DFT results

We ran optB88-vdW//rev-vdW-DF2 on an adlayer of atomic N on Ni-terminated δ-Ni2Si(100) (axes b < a < c) (1.05 nm² cell) (remark: not checked against measurements) and found that its mean energy of formation per adsorbate from N$_2$(g) at 1.0 per nm² is 0.12 eV and its mean energy of formation per adsorbate from N$_2$(g) at 3.8 per nm² is 0.24 eV.
When NH adsorbed on Ni(111) (0.85 nm² surface supercell) is calculated with optB88-vdW//rev-vdW-DF2 (remark: not checked against measurements; the surface itself rearranges; lies above a mixture of thinner and denser layers in rev-vdW-DF2), the integral formation energy per adsorbate at 10.6 nm⁻², NH$_3$(g)/H$_2$(g) references is 0.25 eV.